crystal & case & theory & remark & result \\
\hline
I in place of one N atom 4.8 Å below the N-terminated ε-TaN(10-11) surface & - & rev-vdW-DF2 & - & height of I relative to the top atomic plane of the clean surface -4.77 Å; displacement Δr of I from its nominal lattice site 0.27 Å; nearest I–Ta separation 2.41 Å; nearest I–N separation 2.78 Å; Bader charge on I -0.58 e; maximum displacement of the host atoms 0.59 Å \\
amorphous InGaZnO$_{4}$ with 6.9 OH groups/nm² & Cl atom (bonded to Ga) of intact adsorbed GaCl3, coverage 0.86 per nm² & r²SCAN on r²SCAN+rVV10 geometries & one small patch, and a learned potential made the glass; the surface is metastable, as it has a lower form; at best metastable, as a reacted form is lower & ground-state Bader charge of Cl -0.58 e; Cl Bader charge (core-hole state, incl. hole charge) 0.14 e; Bader electrons gained by the adsorbate upon core-hole creation (overestimates the charge transfer) 0.12 \\